DFT results

Compound; Space group; System; Method; Remark; Result
α-Al2O3; R-3c; Te on O's site, net spin 1 μB at charge +3 and 0 μB at charge +2, in a metastable form at charge +2; HISS; "one charge is never the lowest (negative U); such values missed their lab check"; "relaxation energy in charge state +3, from the equilibrium geometry of charge state +2 1.66 eV; mean number of phonons emitted (Huang–Rhys factor) on relaxing in charge state +3 from the charge +2 geometry 40; effective phonon energy at charge +3, +3/+2 configuration coordinate 35 meV; relaxation energy in charge state +2, from the equilibrium geometry of charge state +3 1.67 eV; mean number of phonons emitted (Huang–Rhys factor) on relaxing in charge state +2 from the charge +3 geometry 45; effective phonon energy at charge +2, +3/+2 configuration coordinate 30 meV"
diamond cubic elemental silicon; Fd-3m, No. 227; Bi–Bi defect pair (Bi_Si–Bi_Si), overall spin moment 0 μB when the defect charge is +2, 1 μB when it is +1; DFT-HSE06; "one charge is never the lowest (negative U); the pair isn't bound at some charges; depends on the cell's size; such values missed their lab check"; "relaxation energy in charge state +2, from the equilibrium geometry of charge state +1 0.01 eV; mean number of phonons emitted (Huang–Rhys factor) on relaxing in charge state +2 from the charge +1 geometry 0.55; effective phonon energy at charge +2, +2/+1 configuration coordinate 25 meV; relaxation energy in charge state +1, from the equilibrium geometry of charge state +2 0.01 eV; mean number of phonons emitted (Huang–Rhys factor) on relaxing in charge state +1 from the charge +2 geometry 0.53; effective phonon energy at charge +1, +2/+1 configuration coordinate 24 meV"
quartz (silicon(IV) oxide); P3_221, No. 154; H–Ge defect pair (H_i–Ge_Si), overall spin moment 0 μB when the defect charge is +1, 1 μB when it is 0; DFT-r2SCAN; "it has rearranged away from the named sites; one charge is never the lowest (negative U); such values missed their lab check"; relaxation energy in charge state +1, from the equilibrium geometry of charge state 0 3.03 eV
4H-SiC; P63mc; B on C's site next to a vacancy of C, on the quasi-cubic site of C and the quasi-cubic site of C, net spin 0 μB at charge +1 and 1 μB at charge 0; DFT-HSE06; such values missed their lab check; "relaxation energy in charge state +1, from the equilibrium geometry of charge state 0 0.66 eV; mean number of phonons emitted (Huang–Rhys factor) on relaxing in charge state +1 from the charge 0 geometry 15; effective phonon energy at charge +1, +1/0 configuration coordinate 39 meV; relaxation energy in charge state 0, from the equilibrium geometry of charge state +1 0.58 eV; mean number of phonons emitted (Huang–Rhys factor) on relaxing in charge state 0 from the charge +1 geometry 14; effective phonon energy at charge 0, +1/0 configuration coordinate 37 meV"
cubic yttrium sesquioxide; -; Co at the Y position (Co_Y), at the Y site with 6 O neighbors (average distance 2.28 Å), spin moment 6 μB in the +2 charge state and 5 μB in the +1 charge state, with the +1 charge state in a metastable structure; DFT-HSE06; "the same atoms are lower as another defect; the spin is unsure; a lower electronic state was found; such values missed their lab check"; "relaxation energy in charge state +2, from the equilibrium geometry of charge state +1 0.97 eV; mean number of phonons emitted (Huang–Rhys factor) on relaxing in charge state +2 from the charge +1 geometry 25; effective phonon energy at charge +2, +2/+1 configuration coordinate 31 meV; relaxation energy in charge state +1, from the equilibrium geometry of charge state +2 1.23 eV; mean number of phonons emitted (Huang–Rhys factor) on relaxing in charge state +1 from the charge +2 geometry 30; effective phonon energy at charge +1, +2/+1 configuration coordinate 35 meV"
wurtzite aluminium nitride; P6_3mc, No. 186; H–O defect pair (H_i–O_N), overall spin moment 1 μB when the defect charge is +1, 0 μB when it is 0; DFT-r2SCAN; "one charge is never the lowest (negative U); such values missed their lab check"; "relaxation energy in charge state +1, from the equilibrium geometry of charge state 0 1.05 eV; mean number of phonons emitted (Huang–Rhys factor) on relaxing in charge state +1 from the charge 0 geometry 16; effective phonon energy at charge +1, +1/0 configuration coordinate 59 meV; relaxation energy in charge state 0, from the equilibrium geometry of charge state +1 1.45 eV; mean number of phonons emitted (Huang–Rhys factor) on relaxing in charge state 0 from the charge +1 geometry 19; effective phonon energy at charge 0, +1/0 configuration coordinate 72 meV"
germanium-I; -; P–C defect pair (P_Ge–C_Ge), overall spin moment 1 μB when the defect charge is 0, 0 μB when it is -1; DD-r2SCAN; "the pair isn't bound at some charges; such values missed their lab check"; "relaxation energy in charge state 0, from the equilibrium geometry of charge state -1 0.13 eV; mean number of phonons emitted (Huang–Rhys factor) on relaxing in charge state 0 from the charge -1 geometry 5.6; effective phonon energy at charge 0, 0/-1 configuration coordinate 23 meV; relaxation energy in charge state -1, from the equilibrium geometry of charge state 0 0.12 eV; mean number of phonons emitted (Huang–Rhys factor) on relaxing in charge state -1 from the charge 0 geometry 5.2; effective phonon energy at charge -1, 0/-1 configuration coordinate 23 meV"
monoclinic hafnium(IV) oxide; P2_1/c, No. 14; H–In defect pair (H_i–In_Hf), overall spin moment 1 μB when the defect charge is +1, 0 μB when it is 0; HISS; "from an extrapolated curve; such values missed their lab check"; "relaxation energy in charge state +1, from the equilibrium geometry of charge state 0 1.36 eV; mean number of phonons emitted (Huang–Rhys factor) on relaxing in charge state +1 from the charge 0 geometry 41"
bixbyite diindium trioxide; -; As at the O position (As_O), spin state with total moment 0 μB for defect charge +5 and 1 μB for defect charge +4, metastable form of the defect at charge +5; HISS; "it has rearranged away from the named sites; one charge is never the lowest (negative U); an unsure charge correction; such values missed their lab check"; relaxation energy in charge state +5, from the equilibrium geometry of charge state +4 1.93 eV
wurtzite gallium mononitride; -; Cd–Ca defect pair (Cd_Ga–Ca_Ga), overall spin moment 1 μB when the defect charge is +1, 0 μB when it is 0; DD-r2SCAN; "the spin is unsure; may be a broken-symmetry spin state; from an extrapolated curve; such values missed their lab check"; "relaxation energy in charge state +1, from the equilibrium geometry of charge state 0 0.31 eV; mean number of phonons emitted (Huang–Rhys factor) on relaxing in charge state +1 from the charge 0 geometry 7.3"
ordered Hf0.5Zr0.5O2; Pc, No. 7; Si at the Hf position (Si_Hf), overall spin moment 1 μB when the defect charge is -1, 0 μB when it is -2; HISS; such values missed their lab check; "relaxation energy in charge state -1, from the equilibrium geometry of charge state -2 1.48 eV; mean number of phonons emitted (Huang–Rhys factor) on relaxing in charge state -1 from the charge -2 geometry 31; effective phonon energy at charge -1, -1/-2 configuration coordinate 43 meV; relaxation energy in charge state -2, from the equilibrium geometry of charge state -1 1.18 eV; mean number of phonons emitted (Huang–Rhys factor) on relaxing in charge state -2 from the charge -1 geometry 26; effective phonon energy at charge -2, -1/-2 configuration coordinate 39 meV"
rutile titanium(IV) oxide; P4_2/mnm, No. 136; Co at the Ti position (Co_Ti), overall spin moment 4 μB when the defect charge is -1, 3 μB when it is -2; HISS; "the spin is unsure; depends on the cell's size; such values missed their lab check"; "relaxation energy in charge state -1, from the equilibrium geometry of charge state -2 0.92 eV; mean number of phonons emitted (Huang–Rhys factor) on relaxing in charge state -1 from the charge -2 geometry 12; effective phonon energy at charge -1, -1/-2 configuration coordinate 72 meV; relaxation energy in charge state -2, from the equilibrium geometry of charge state -1 0.90 eV; mean number of phonons emitted (Huang–Rhys factor) on relaxing in charge state -2 from the charge -1 geometry 12; effective phonon energy at charge -2, -1/-2 configuration coordinate 69 meV"